DFT results

PET-OMAD-S (machine-learned potential) run on Ta3TiC2Sn2 in P3m1 finished: K0 = 163 GPa
Stillinger-Weber (force field) run on monoclinic CdHg2ZnTe3S in Pm, no. 6 finished: K0 = 50 GPa
DFT-LDA run on LiBiCl6 in P312 finished: K0 = 35 GPa
PET-OMAD-S (machine-learned potential) run on SnHfO3 in P21/m finished: K0 = 87 GPa
SevenNet-0 (machine-learned potential) run on orthorhombic Ag3NbSe2Te2 in Cmm2, no. 35 finished: K0 = 21 GPa
MACE-MPA-0 (machine-learned potential) run on tetragonal ScLaRu2Sn2 in P4mm, no. 99 finished: K0 = 60 GPa
MACE-MPA-0 (machine-learned potential) run on rhombohedral ZnHfS3 in R-3c, no. 167 finished: K0 = 85 GPa
SevenNet-l3i5 (machine-learned potential) run on cubic MgScCuZn in F-43m, no. 216 finished: K0 = 81 GPa
hybrid DFT (HSE06) run on cubic NiAu2Zn in Fm-3m, no. 225 finished: K0 = 150 GPa
DFT (PBEsol) run on tetragonal Rb2Mg2SbBi in P4mm, no. 99 finished: K0 = 21 GPa
HISS run on rhombohedral Na2MnSnI6 in R3, no. 146 finished: K0 = 20 GPa
PET-OMat-S (machine-learned potential) run on monoclinic Sn2Te2SeS in Pm, no. 6 finished: K0 = 18 GPa
SevenNet-0 (machine-learned potential) run on tetragonal SrLa2S2H4 in I4/mmm, no. 139 finished: K0 = 65 GPa
PET-OMAD-S (machine-learned potential) run on strontiofluorite (SrF2), relaxed from Pnma finished: K0 = 74 GPa [measured: bulk modulus 74 GPa]
DFT (PBEsol) run on Ba2La2O2Se3 in C2/m finished: K0 = 45 GPa
PET-OMAD-S (machine-learned potential) run on monoclinic ordered GeS0.8Te0.2 in C2/m, no. 12 finished: K0 = 58 GPa
DFT-LDA run on K3AuI2 in I4/mmm finished: K0 = 16 GPa
DFT (r2SCAN) run on anatase TiO2 in I41/amd, no. 141 finished: K0 = 197 GPa [measured: bulk modulus 179 GPa (anatase, isothermal, high-pressure compression)]
PET-MAD-S 1.6 (machine-learned potential) run on orthorhombic MoZr2N in Immm, no. 71 finished: K0 = 143 GPa
hybrid DFT (HSE06) run on orthorhombic ordered NbAs0.125P0.875 in Cmm2, no. 35 finished: K0 = 206 GPa
DFT (PBEsol) run on MgRhAl in P-62m finished: K0 = 114 GPa
HISS run on tetragonal Sr2AuO4 in I4/mmm, no. 139 finished: K0 = 132 GPa
SevenNet-0 (machine-learned potential) run on monoclinic Gd3CsNa2S6 in C2/m, no. 12 finished: K0 = 40 GPa
DFT (PBEsol) run on orthorhombic BaSrBeAs2 in Cmc21, no. 36 finished: K0 = 41 GPa